r²SCAN+U run on trigonal barium iron iridium oxide BaFeIrO6 in No. 149 finished: N(EF) = 0.14 per eV per atom
r²SCAN run on orthorhombic magnesium manganese aluminum sulfide MgMnAlS4 in No. 74 finished: N(EF) = 0.22 per eV per atom
r²SCAN run on monoclinic Sc3Ti3In2 intermetallic in No. 6 finished: N(EF) = 0.48 per eV per atom
r²SCAN run on orthorhombic NbW5 intermetallic in No. 65 finished: N(EF) = 0.37 per eV per atom
r²SCAN run on tetragonal lanthanum yttrium manganese silicide LaY3Mn4Si4 in No. 99 finished: N(EF) = 0.42 per eV per atom
r²SCAN run on cubic ScMgPtGa intermetallic in No. 216 finished: N(EF) = 0.45 per eV per atom
r²SCAN run on orthorhombic Mg3Hf2Ni2 intermetallic in No. 65 finished: N(EF) = 0.41 per eV per atom
r²SCAN run on Ca5LaAu6 in Cmmm finished: N(EF) = 0.65 per eV per atom
r²SCAN run on cubic silver zinc manganese selenide AgZnMn4Se8 in No. 216 finished: N(EF) = 0.31 per eV per atom
r²SCAN run on hexagonal Zr4C2PS in No. 187 finished: N(EF) = 0.38 per eV per atom
r²SCAN run on tetragonal magnesium silver germanide Mg2AgGe in No. 123 finished: N(EF) = 0.28 per eV per atom
r²SCAN run on rhombohedral Y2ScNi9 intermetallic in No. 166 finished: N(EF) = 0.71 per eV per atom